First-principles data

r²SCAN+rVV10 run on Ba₃Ge₂O₄ (space group R3̄m, no. 166), neutral vacant barium site (VBa) finished: change of the net moment by a vacancy = 0.00 μB
r²SCAN+rVV10 run on (001) BaMg₂Bi₂ surface (space group I4/mmm, no. 139) finished: surface energy = 0.5 J/m²
r2SCAN meta-GGA run on ZrNbMn₂FeSi (space group Cmc2₁, no. 36) finished: bulk modulus = 150 GPa
HSE06 hybrid DFT run on ThHfO₄ (space group C2/c, no. 15) finished: calculated least direct gap = 6.53 eV
r²SCAN+rVV10 run on SbAs7O20 (space group P1) finished: energy of formation = -1.3 eV per atom
r2SCAN meta-GGA run on (310) Cu₁₂Si surface (space group Im3̄, no. 204) finished: work function = 4.8 eV
r²SCAN+rVV10 run on (001) Cs₄ZnSe₃ surface (space group P1̄, no. 2) finished: ionization potential = 2.8 eV
r²SCAN+rVV10 run on InSnF7 (space group P21) finished: shear modulus = 38 GPa, Young's modulus = 92 GPa